Compound & Space group & System & Method & Remark & Result \\
\hline
HfTi$_6$SiC$_4$ & P-6m2, no. 187 & neutral vacant C site (site 2 of 2), 48 atoms per supercell & r2SCAN & - & density of states within about 0.4 eV of the Fermi level 0.472 states/eV per atom \\
Cu$_2$GaAlO$_4$ & Pmma, no. 51 & neutral vacant Ga site, 32-atom supercell, referenced to the pure elements & PBEsol & - & formation energy 6.59 eV \\
SnWMoS$_6$ & Cm, no. 8 & ultrathin sheet, 2-layer slab & rev-vdW-DF2 & - & calculated band gap 0.43 eV \\
B2 NiAl & Pm-3m & Hf substituting for Al, 3.12% Hf & BEEF-vdW & - & density of states within about 0.4 eV of the Fermi level 0.446 states/eV per atom \\
Hf$_2$CrB$_6$ & P6/mmm, no. 191 & (10-10) surface plane, 18.4 Å thick & PBEsol & - & work function 4.44 eV \\
CdSrCa$_3$O$_5$ & Cm, no. 8 & - & r2SCAN & doubtful & hole mass (harmonic mean over directions) 1.543 m_e \\
Ge$_2$ZnO$_2$BrCl & P-1, no. 2 & - & rev-vdW-DF2 & - & formation energy -1.22 eV/atom \\
Ir$_2$RhAl$_8$ & Immm, no. 71 & (0 0 1) surface plane, 5.7 Å thick & HSE06 & - & work function 4.72 eV \\
MgVI$_4$ & - & neutral I-on-vanadium antisite in a sheet, 36 atoms per supercell & r2SCAN & - & net spin moment of the cell 16 μB; largest spin moment on one atom 2.807 μB \\
PdAg4Sn & C2/m & (010) surface, 6.4 Å film & optB88-vdW & - & work function 4.53 eV \\
SrCa$_8$Pd$_6$ & R-3, no. 148 & (11-20) surface plane, 8.6 Å thick & HSE06 & doubtful: it includes the strain energy of another functional's geometry & surface energy 0.69 J/m2 \\
TiNbMo$_4$Ru$_2$ & R-3m, no. 166 & (11-20) surface plane, 6.6 Å thick & HISS & - & work function 4.66 eV \\